Computed values

Ba2ZrTiO6 (Fm-3m) / rigid-ion Morse (force field) / ΔE (vs. P4/mmm phase): -17.12 meV per atom
NiFe (Pm-3m) / PW91 (remark: doubtful: it includes the strain energy of another functional's geometry) / ΔE (vs. P4/mmm phase): 144.1 meV per atom
Sr2PbTiO6 (I4/m) / DFT-LDA (remark: doubtful: it includes the strain energy of another functional's geometry) / ΔE (vs. P4/mmm phase): -59.53 meV per atom
ordered CaZr0.5Ti0.5O3 (R3m) / DFT (PBE) (remark: doubtful: it includes the strain energy of another functional's geometry) / ΔE (vs. P4/mmm phase): -38.89 meV per atom
NaLaZr2O6 (Imm2) / revTPSS (remark: doubtful: it includes the strain energy of another functional's geometry) / ΔE (vs. P4/mmm phase): -21.24 meV per atom
RuPd (Pm-3m) / DFT (PBEsol) (remark: doubtful: it includes the strain energy of another functional's geometry) / ΔE (vs. P4/mmm phase): 257.9 meV per atom
ordered PbZr0.5Ti0.5O3 (P4/mmm), started as Cmmm / SevenNet-l3i5 (machine-learned potential) / ΔE (vs. P4/mmm phase): 0.00 meV per atom
PbSn (Pm-3m) / PW91 (remark: doubtful: it includes the strain energy of another functional's geometry) / ΔE (vs. P4/mmm phase): -76.06 meV per atom
ordered Cd0.5Hg0.5Se (R3m) / SevenNet-l3i5 (machine-learned potential) / ΔE (vs. P4/mmm phase): -153.7 meV per atom
L11 NiCu / SevenNet-l3i5 (machine-learned potential) / ΔE (vs. P4/mmm phase): -14.81 meV per atom
Ba2SnTiO6 (Fm-3m) / rSCAN (remark: doubtful: it includes the strain energy of another functional's geometry) / ΔE (vs. P4/mmm phase): -10.91 meV per atom
Mg3ZnO4 (R-3m) / DFT (PBE) / ΔE (vs. P4/mmm phase): 1.01 meV per atom
Sr2SnTiO6 (P4/mmm), started as P4mm / r2SCAN meta-GGA / ΔE (vs. P4/mmm phase): 0.07 meV per atom
ordered PbHf0.5Ti0.5O3 (P4/mmm), started as Pmmm / DFT (PBE) / ΔE (vs. P4/mmm phase): 0.00 meV per atom
GaSb (Pa-3) / r2SCAN meta-GGA (remark: doubtful: it includes the strain energy of another functional's geometry) / ΔE (vs. P4/mmm phase): -378.3 meV per atom
WMo (Cmmm) / r2SCAN meta-GGA (remark: doubtful: it includes the strain energy of another functional's geometry) / ΔE (vs. P4/mmm phase): 3.61 meV per atom
Pb2ZrNbO6 (P4mm) / DFT (PBE) (remark: doubtful: it includes the strain energy of another functional's geometry) / ΔE (vs. P4/mmm phase): -10.80 meV per atom
AgZn (P4/mmm), started as Cmmm / DFT (PBE) (remark: doubtful: it includes the strain energy of another functional's geometry) / ΔE (vs. P4/mmm phase): 0.67 meV per atom
NiPd (Pm-3m) / MEAM (force field) / ΔE (vs. P4/mmm phase): 273.7 meV per atom
PbSrHf2O6 (Fm-3m) / DFT (PBE) (remark: doubtful: it includes the strain energy of another functional's geometry) / ΔE (vs. P4/mmm phase): -0.71 meV per atom
PbBi (Pm-3m) / WC (remark: doubtful: it includes the strain energy of another functional's geometry) / ΔE (vs. P4/mmm phase): 2.91 meV per atom
ordered SrZr0.5Ti0.5O3 (Amm2) / TPSS / ΔE (vs. P4/mmm phase): 0.00 meV per atom
Pb2SnHfO6 (R3m) / DFT (PBE) (remark: doubtful: it includes the strain energy of another functional's geometry) / ΔE (vs. P4/mmm phase): -38.60 meV per atom
ordered Ba0.5Sr0.5TiO3 (Fm-3m) / WC (remark: doubtful: it includes the strain energy of another functional's geometry) / ΔE (vs. P4/mmm phase): 6.35 meV per atom
ordered CaZr0.5Hf0.5O3 (P4mm) / MACE-MPA-0 (machine-learned potential) / ΔE (vs. P4/mmm phase): -61.00 meV per atom
NaBiTi2O6 (C2/m) / DFT-LDA (remark: doubtful: it includes the strain energy of another functional's geometry) / ΔE (vs. P4/mmm phase): 44.31 meV per atom
ordered Al0.5In0.5 (Pm-3m) / r2SCAN meta-GGA (remark: doubtful) / ΔE (vs. P4/mmm phase): 55.72 meV per atom
CuCl2 (Fm-3m) / PBE+D3 (remark: doubtful: it includes the strain energy of another functional's geometry) / ΔE (vs. P4/mmm phase): 232.6 meV per atom
ordered SrZr0.5Hf0.5O3 (P4mm) / DFT (PBEsol) / ΔE (vs. P4/mmm phase): -1.17 meV per atom
TiW (Pm-3m) / LDA (VWN) (remark: doubtful: it includes the strain energy of another functional's geometry) / ΔE (vs. P4/mmm phase): -87.70 meV per atom
CdZnO2 (P3m1) / MACE-MPA-0 (machine-learned potential) / ΔE (vs. P4/mmm phase): -118.9 meV per atom
ordered BaZr0.5Hf0.5O3 (P4/mmm), started as Pmmm / vdW-DF-cx / ΔE (vs. P4/mmm phase): 0.00 meV per atom